Computed values

We ran r2SCAN+rVV10 on Y4Bi2AsTe (P2/m) and found that its mean Bader basin volume (Y) is 16.9 Å³, its mean Bader basin volume (Bi) is 43.0 Å³, its mean Bader basin volume (As) is 36.6 Å³ and its mean Bader basin volume (Te) is 40.4 Å³. When SrPdCuSn2 (I-4m2) is calculated with DFT-r2SCAN, the mean Bader basin volume (Sr) is 20.1 Å³, the mean Bader basin volume (Pd) is 23.7 Å³, the mean Bader basin volume (Cu) is 18.2 Å³ and the mean Bader basin volume (Sn) is 27.1 Å³. When CoRuIr3 (#12) is calculated with DFT-r2SCAN, the mean Bader basin volume (Co) is 10.0 Å³, the mean Bader basin volume (Ru) is 12.7 Å³ and the mean Bader basin volume (Ir) is 14.9 Å³. When K2Ca3I8 (#12) is calculated with r2SCAN+rVV10, the mean Bader basin volume (K) is 22.9 Å³, the mean Bader basin volume (Ca) is 14.6 Å³ and the mean Bader basin volume (I) is 55.8 Å³.